DFT results

We ran r²SCAN on Mg5Zr3 in P4/mmm, No. 123 and found that its theoretical density is 3.62 g/cm3, its ΔE vs. competing phases is 19 meV per atom, its cohesive energy per atom is 3.20 eV atom⁻¹ and its density of states at the Fermi level is 0.48 per eV per atom.
When AgMg2InSe4 in Pmn2_1, No. 31 is calculated with r²SCAN, the theoretical density is 4.48 g/cm3, the ΔE vs. competing phases is 7 meV per atom and the cohesive energy per atom is 3.35 eV atom⁻¹.